Calculated properties

Ti4GeN3 in P6_3/mmc, No. 194
functional: r2SCAN
shear modulus: 141 GPa
Young's modulus: 350 GPa

KCuSe in P6_3/mmc, No. 194
functional: r2SCAN
shear modulus: 25 GPa
Young's modulus: 63 GPa

SrHfGeO5 in C2/c, No. 15
functional: r2SCAN
shear modulus: 49 GPa
Young's modulus: 129 GPa

Ag8Cu8Hg8FeGe7S32 in I-4, No. 82
functional: r2SCAN
shear modulus: 20 GPa
Young's modulus: 55 GPa

Li4Ni5Co3O16 in Cm, No. 8
functional: r2SCAN+U
shear modulus: 74 GPa
Young's modulus: 192 GPa

URu2Pt in P4/mmm, No. 123
functional: r2SCAN
shear modulus: 120 GPa
Young's modulus: 311 GPa

YF3 in P-3c1, No. 165
functional: r2SCAN+rVV10
shear modulus: 61 GPa
Young's modulus: 161 GPa

LaScSb in I4/mmm
functional: r2SCAN
shear modulus: 34 GPa
Young's modulus: 85 GPa

Ca2B2O5 in P2_12_12_1, No. 19
functional: r2SCAN
shear modulus: 42 GPa
Young's modulus: 109 GPa

CaAcIn2 in Fm-3m, No. 225
functional: r2SCAN
shear modulus: 17 GPa
Young's modulus: 46 GPa

FeAg24Sn7 in Imm2, No. 44
functional: LDA
shear modulus: 32 GPa
Young's modulus: 87 GPa

Na3Au2Sn in Fd-3m, No. 227
functional: r2SCAN
shear modulus: 11 GPa
Young's modulus: 31 GPa

Sc5SbTe4 in R-3m, No. 166
functional: r2SCAN+rVV10
shear modulus: 40 GPa
Young's modulus: 101 GPa

NiGe(BO3)2 in R-3, No. 148
functional: r2SCAN+U
shear modulus: 111 GPa
Young's modulus: 281 GPa

Zr2TaB6 in P6/mmm, No. 191
functional: r2SCAN
shear modulus: 227 GPa
Young's modulus: 530 GPa

Zr31TiN32 in Pm-3m, No. 221
functional: PBEsol
shear modulus: 163 GPa
Young's modulus: 407 GPa